Computed values

With PBEsol, we obtain for YAl5N6 in P-3m1 (at 12 GPa) a mean atomic volume of 9 Å³ per atom. Calculations on TiPtTe4 in P2/m (at 6 GPa) with PBE+D3(BJ) yield a mean atomic volume of 23 Å³ per atom.